Simulation summary

According to HISS, the oxygen self-interstitial complexed with substitutional zirconium on the silicon site in α-quartz silicon(IV) oxide (total magnetization (μB): 1 for q = -1, 0 for q = -2, metastable minimum for q = -1) (remark: such values missed their lab check) has a vertical emission energy if radiative (electron capture at charge -1) of 1.98 eV, a vertical photoionization energy (electron release from charge -2) of 6.13 eV, a vertical emission energy if radiative (hole capture at charge -2) of 2.85 eV and a vertical photoionization energy (hole release from charge -1) of 6.99 eV. At the HSE06 hybrid DFT level, a chromium interstitial complexed with substitutional gold in diamond cubic elemental silicon (net spin moment: 2 μB for charge +1, 3 μB for charge 0) (remark: may be a broken-symmetry spin state; such energies were too low in their lab check) shows a vertical emission energy if radiative (electron capture at charge +1) of 0.82 eV, a vertical photoionization energy (electron release from charge 0) of 0.98 eV, a vertical emission energy if radiative (hole capture at charge 0) of 0.16 eV and a vertical photoionization energy (hole release from charge +1) of 0.32 eV.